Calculations on PbCdS2 in R-3m with DFT-PBEsol yield a cell volume per atom of 22.5 Å³/atom.
With DFT-r2SCAN, we obtain for ScAl₃O₃N₂ in P6₃mc, No. 186 a computed minimum vertical gap between the valence and conduction bands of 4.28 eV.
With DFT-PBEsol, we obtain for ScOsIr6 in Fm-3m a computed energy gap of 0.00 eV.
Calculations on LiSb₅S₈ in P-1, No. 2 with r²SCAN+rVV10 yield a total (electronic + ionic) dielectric constant of 40.6.